DFT results

Calculations on CdBeS₂ (space group Pna2₁, no. 33) with GGA-PBEsol yield a modulus of rigidity of 34 GPa and a Young's modulus (Y) of 88 GPa.
With r²SCAN, we obtain for MnPtSb6 (space group C2/m) a cell volume per atom of 26.6 Å³ per atom.
With r²SCAN, we obtain for URuSb₂ (space group P4/nmm, no. 129) a largest atom-resolved magnetic moment of 2.30 μB, a volume magnetization μ0M of 0.00 T, an absolute value of the spin polarization at EF of 0.00 % and a magnetic energy difference ΔE = E_other − EFM (lowest-energy other order) of -51 meV per magnetic atom.
Calculations on TaNb2Mo2 (space group Cmcm) with Meep, on r2SCAN yield a contrast for dense lines and spaces on the mask of 90.7 % and a best focus (BF) difference between two pitches on the photomask of 13.6 nm.
With r2SCAN+rVV10, we obtain for Ba₃Al₃P₅ (space group R-3c, no. 167) a modulus of rigidity of 24 GPa and a Young's modulus (Y) of 60 GPa.
With HSE, we obtain for defect chalcopyrite ZnGa₂Te₄ (space group I-4, no. 82) a largest eigenvalue of the κl tensor at 300 K (HSE06 + BTE) of 5.97 W/(m·K).
With r²SCAN, we obtain for Sc₂GeS (space group I4₁/amd, no. 141) a ρ of 4.16 g/cc, an E_compound − E_competing phases of 3 meV/atom, a cohesive energy per atom of 5.26 eV per atom and a density of states at the Fermi level of 0.15 per eV per atom.
With r2SCAN+rVV10, we obtain for ordered ScSb₀.₅P₀.₅ (space group P6₃/mmc, no. 194) a formation enthalpy of -1.40 eV per atom.
Calculations on AgMg₂AlSe₄ (space group I-42m, no. 121) with strained cells' levels (r2SCAN, without spin-orbit coupling) yield a conduction-band deformation potential of 3.9 eV.
With phonons alone in r2SCAN, at 300 K, we obtain for rock-salt ScAs (space group Fm-3m, no. 225) an electron mean free path λ at 300 K (r2SCAN, with any SOC correction) of 30.2 nm and a r2SCAN electron-phonon resistivity at 300 K, SOC-corrected where applicable of 18.03 micro-ohm cm.
Calculations on MgCdSn₂P₄ (space group I-4, no. 82) with r²SCAN yield a bulk modulus of 64 GPa.
Calculations on hexagonal BaTiSe₃ with G0W0 from r2SCAN yield an excited-electron lifetime at 2 eV from one-shot GW of 3.6 fs, a λ_IMFP of electrons at an energy of 2 eV (G0W0) of 0.9 nm, a λ_IMFP of electrons at an energy of 5 eV (G0W0) of 1.4 nm, a G0W0 hole lifetime at 2 eV of 2.7 fs and an inelastic mean free path (IMFP) of 2 eV holes from G₀W₀ of 0.9 nm.
Calculations on Zn₃InO₄ (space group I-42m, no. 121) with r²SCAN yield a ρ of 5.95 g/cc, an E_compound − E_competing phases of 128 meV/atom, a cohesive energy per atom of 3.73 eV per atom and a density of states at the Fermi level of 0.13 per eV per atom.
With r²SCAN, we obtain for BiTiRuO₆ (space group P312, no. 149) a formation enthalpy of -1.91 eV per atom.
Calculations on PrPd2Ga (space group Pnma) with r²SCAN yield a ρ of 9.05 g/cc, an E_compound − E_competing phases of -19 meV/atom and a density of states at the Fermi level of 0.46 per eV per atom.
With r²SCAN, we obtain for Li3Ga2 (space group R-3m) an intraband plasma energy at the r2SCAN level of 5.70 eV, a ρ(300 K) for 8 nm × 8 nm wire from r2SCAN of 27.1 micro-ohm cm, a phonon contribution to the electrical resistivity at 77 K (Ziman formula) of 1.77 micro-ohm cm, a Drude momentum relaxation time at T = 300 K calculated with r²SCAN of 12.2 fs, a temperature coefficient of resistivity (TCR) due to electron-phonon scattering at 300 K, calculated with r2SCAN of 0.380 % per K and a r2SCAN electrical resistivity anisotropy ratio (max/min) of 1.41.